Calculated properties

Q: What does MS0 give for KRhF6 (space group #148) (under 5 GPa)?
A: The calculated band-gap energy is 0.41 eV.

Task: estimate the r²SCAN result for Rb6OTe2 (space group P-3m1).
Answer: calculated band-gap energy 1.85 eV

Q: What does evGW0@PBEsol give for Cs2ZnGeTe4 (space group #121) (constrained to the Cs2ZnSnTe4 lattice)?
A: The calculated band-gap energy is 1.99 eV.

Task: estimate the DFT-LDA result for Na2HgCl2Br2 (space group #5).
Answer: calculated band-gap energy 1.99 eV